DFT results

At the LC-ωPBE-D3(BJ)/SMD//B3LYP-D4 level, Zn–Te bond cleavage in Zn(OH)(H2O)2-TeH (a cluster model of ZnTe) by HF in aqueous solution (3 additional explicit water molecules, 1 M etchant, pathway in which the metal first binds the incoming group) (remark: this method missed its lab check; a structure keeps a stray imaginary mode; includes the metal's uptake of water; the metal may hold too few waters) shows a ΔG of TS2 vs. separated reactants (Zn–Te cleavage, 25 °C) of 17.1 kJ mol⁻¹.

At the PBE0-D3(BJ)//ωB97X-D3(BJ) level, the gas-phase dissociative ionization e⁻ + La(SMe)3 → La(SMe)2 + SMe⁺ (rearranged) + 2 e⁻ (remark: not checked against measurements) shows a thermochemical threshold at 0 K of 11.80 eV.

According to r2SCAN+rVV10, the reaction Ba* + 2 F* + 2 pyridine(g) → Ba vacancy + BaF2(py)2(g) (py = pyridine) at a top Ba atom (originally bonded to 7 F) on BaF2 (111) (surface unit cell of 1.48 nm²) (remark: not checked against measurements) has a total reaction energy per atom removed of 4.54 eV.

At the harmonic transition-state theory on rev-vdW-DF2 level, Mo((CH3)3CN)2(N(CH3)2)2* → Mo((CH3)3CN)2(CH3NCH2)(N(CH3)2)* + H* on Mo(321) at an Al precoverage of 5.4 nm⁻² (1.67 nm² surface supercell) (remark: this method missed its lab check on clean surfaces' barriers; may be too fast, as any rise to the separated fragments isn't counted) shows a log₁₀ of the forward rate constant kf (s⁻¹) at 200 °C of 9.7, a log₁₀ of the forward rate constant kf (s⁻¹) at 300 °C of 10.4, a log₁₀ of the forward rate constant kf (s⁻¹) at 400 °C of 10.9 and a log10 of the reactive sticking probability at 300 °C of 0.0.

According to optB88-vdW//rev-vdW-DF2, the reaction Hf(CH3O)* → Hf* + CH3O* on Si-terminated HfSi(210) (axes b < c < a) (remark: this method puts whole depositions too far uphill) has a ΔE_rxn (species adsorbed separately) of 0.97 eV.

At the TASK level, interstitial-type N defect near the boundary of a SiO2 layer on Si3N4 (1.2 Å from interface 1 in a-SiO2, bonded to 1 N for q = +3 and to 3 Si for q = -3) (remark: one site in one model; a metastable level in HSE06; includes a wider rearrangement of the stack; the defect moves or rebonds away from this site; its depth differs with its charge; the same calculation in HSE06 missed its lab check) shows a -1/-2 CTL referenced to the VBM of amorphous Si3N4 of 3.12 eV.

At the PBEsol on r2SCAN geometries level, Bi on Al's site in TiAl3 in I4/mmm (the lowest of the inequivalent sites, rich limits set by the pure elements or spontaneous vacancies, ignoring other compounds) (remark: not checked against measurements) shows a solution energy of Bi under Ti-rich conditions, relative to bulk Bi of 0.57 eV and a solution energy of Bi under Al-rich conditions, relative to bulk Bi of 1.11 eV.

At the DFT (r2SCAN) level, an O–vacancy defect pair (O_N–V_B) in hexagonal boron nitride (at the experimental lattice constants, -1 charge state, C_2v symmetry) shows a mean O–B distance (defect O to 2 B neighbours) of 1.369 Å and a total spin magnetic moment of 1 μB.

According to HSE06-D3(BJ)//r2SCAN+rVV10 with a ωB97M-V cluster correction, the etch step (*Ge)2(*GeCl)GeCl + NH3(g) → (*Ge)2(*GeCl)Ge(NH2) + HCl(g) (NH3 replacing Cl) on Ge(100)-(2×1):Cl with one Cl per dimer atom (1.28 nm² supercell) (remark: r2SCAN+rVV10 missed its lab check on barriers; the saddle may be that of another motion) has an E(TS) − E(adsorbed products) of 0.12 eV.

At the RPBE on r2SCAN geometries level, a Mg-on-Si substitution (Mg_Si) in titanium disilicide in Cmcm (lowest-energy inequivalent site) (remark: not checked against measurements) shows a solution energy of Mg relative to bulk Mg and bulk Si of 0.73 eV.

At the r2SCAN+rVV10 level, 2L CdCl2 (parallel, AbC AbC) (registry given bottom first, anions in caps) (remark: not checked against measurements) shows an absolute Γ-point VBM position (referenced to the vacuum above) of -8.325 eV, a projected weight of the highest-energy valence band state on layer 1 from the bottom of 50 %, a projected weight of the highest-energy valence band state on layer 2 from the bottom of 50 %, a Γ-point CB edge position vs. top vacuum level of -3.880 eV, a fraction of the CBM state localized on layer 1 from the bottom of 50 % and a fraction of the CBM state localized on layer 2 from the bottom of 50 %.

At the DFT (r2SCAN) level, Pd hopping between interstitial positions in α-alumina in R-3c (path: the lowest for long-range travel, charge +2) (remark: a change of spin could lower the barrier; the supercell may bias an open shell's anisotropy; not checked against measurements) shows a ∂Em/∂ε_biax in the (001) plane, tensile strain positive of -32 meV/%, a min. dE_m/dε over orientations (uniaxial stress ∥ [100], tensile ε > 0) of -102 meV/% and a highest change in migration barrier per unit tensile strain over all orientations, uniaxial stress along [100] of 66 meV/%.